Computed values

compound, symmetry, method, result
Cs5K3S2Se2, Cm, DD-RSH-CAM, calculated smallest direct gap 4.084 eV
ordered Sc₀.₅Al₀.₅N, #160, DFT-r2SCAN, lowest optical phonon at the zone centre (negative if imaginary) 74.66 cm⁻¹; mean electronic relative permittivity 5.426; long-wavelength refractive index (mean over directions) 2.329; birefringence (extraordinary less ordinary index) -0.077